Computed values

formula; space group; case; method; remark; result
reaction Ru(tmm)(CO)3(g) + Al(CH3)3(g) → RuAl(s) + 2 CH3CCH(g) + 3 CO(g) + 3/2 H2(g) + CH4(g); -; tmm: trimethylenemethane; optB88-vdW//rev-vdW-DF2; this method missed its lab check, putting depositions too far uphill; "reaction energy (electronic) 4.37 eV; reaction Gibbs energy at 200 °C with all gaseous species at partial pressures of 1 bar 0.35 eV; reaction Gibbs energy at 300 °C with all gaseous species at partial pressures of 1 bar -0.38 eV; reaction Gibbs energy at 400 °C with all gaseous species at partial pressures of 1 bar -1.10 eV"
4H-SiC; P63mc; S on C's site next to vanadium (V, which isn't a vacancy) on Si's site, 4H polytype, charge +2, spin 1/2, on the quasi-cubic site of C and the quasi-cubic site of Si, about Cs symmetry, nucleus: C with 3 Si at 1.87 to 1.92 Å and 1 V at 1.88 Å, 1.88 Å from the atom with the most spin; r2SCAN on HSE06 geometries; in a test radical the isotropic part was over 25% off the all-electron value; "isotropic ¹³C hyperfine coupling constant -19.3 MHz; anisotropic ¹³C HFC A_aniso (A∥ = A_iso + 2A_aniso) -2.22 MHz"
gaseous AlO(OH); -; name: hydroxooxoaluminium; binary-encounter-Bethe (BEB) theory on G0W0 levels//ωB97X-D3(BJ); not checked against measurements; "σ_ion (total, electron impact, 12 eV) 0.422 Å²; σ_ion (total, electron impact, 15 eV) 1.26 Å²; σ_ion (total, electron impact, 20 eV) 2.70 Å²; σ_ion (total, electron impact, 30 eV) 4.68 Å²; σ_ion (total, electron impact, 50 eV) 6.40 Å²; σ_ion (total, electron impact, 70 eV) 6.85 Å²"
the aqueous equilibrium [Sn(C2O4)(H2O)2] + C2O4²⁻ ⇌ [Sn(C2O4)2]²⁻ + 2 H2O; -; ligand, in any protonation state: oxalate; ωB97M-V/SMD//B3LYP-D4 with 12 explicit outer waters plus a DLPNO-CCSD(T) correction found without them; "the same calculation in ωB97M-V/SMD missed its lab check; the method's mean absolute error on like measurements is 2.3 log units"; log₁₀ K_bind (25 °C) 9.3